{"formula": "AgCd₂AlTe₄", "sg": "I-42m", "case": "(001)-plane biaxial strain: -1.5%", "xc": "DD-RSH-CAM", "calculated smallest direct gap [eV]": 2.033}
{"formula": "SnAlF₅", "sg": "Immm", "xc": "GGA-PBEsol", "volume [Å³ per atom]": 14.9}
{"formula": "Mo₂IrNiCu₂Al₂", "sg": "P-4m2", "xc": "HSE", "calculated band gap [eV]": 0.00}
{"formula": "SrSiF₆ (strontium silicofluoride)", "sg": "R-3", "xc": "DFT-LDA", "remark": "doubtful: it includes the strain energy of another functional's geometry", "formation energy [eV per atom]": -3.81}